DFT results

crystal  symmetry  theory  result
CaPdGaGe2  I4mm, #107  r²SCAN  ρ × λ (worst axis) 21.3 ×10⁻¹⁶ Ω m²
Li2SrThF8  I-4, #82  r2SCAN + spin-orbit coupling  spin-splitting energy ΔE (VB) 28 meV; valence-band spin-splitting constant 0.10 eV Å; conduction-electron spin splitting 44 meV
Sr5PbSe6  C2/m  r2SCAN+rVV10  electron density-of-states effective mass 0.97 m₀; effective density of states for electrons at T = 300 K 2.4e+19 cm⁻³; energy separation to the next conduction band 0.54 eV; valence-band hole effective mass 3.6 m₀; valence band DOS mass 6.9 m₀; effective valence band density of states (300 K) 4.5e+20 cm⁻³
RbAgThSe3  Cmcm  r2SCAN+rVV10  energy above hull (E_hull) 0.0 meV atom⁻¹; atomisation energy per atom 4.60 eV per atom; ρ 6.23 g/cc; formation energy E_f calculated with spin–orbit coupling (SOC) -1.518 eV per atom